DFT results

AuCuSi (F-43m)
functional: r2SCAN
D(E) averaged from about 0.2 eV below to about 0.2 eV above E$_{F}$: 0.348 states/eV per atom
Fermi-surface average of v$_{F}$: 11.58 10⁵ m/s